First-principles data

When Ag2GaInSe2Te2(100) surface [C2] (9.3 Å thick layer) is calculated with HSE06 hybrid DFT, the mean nearest-neighbour (NN) spacing is 2.542 Å, the vertical distance between the film's topmost and bottommost nuclei is 9.914 Å and the shortest interatomic contact is 2.407 Å.
We ran PBEsol+D3 on a neutral zinc vacancy defect (VZn) (site 3 of 6) in MgO7Zn6 [R3m] (42 atoms per supercell, pure elements as reference) (remark: doubtful: it includes the strain energy of another functional's geometry) and found that its E_f is 6.38 eV.
When a neutral chromium-on-manganese antisite defect (CrMn) in CeCr4Mn3O12 [Im-3] (40-atom simulation cell) is calculated with DFT (PBEsol) (remark: not the ground state), the average outward breathing displacement of the defect's nearest neighbours is 0.031 Å and the maximum host-atom displacement Δr_max is 0.032 Å.
We ran HSE06 hybrid DFT on Cd5S2Se3 [R3m] and found that its cell volume per atom is 27.5 Å³ per atom.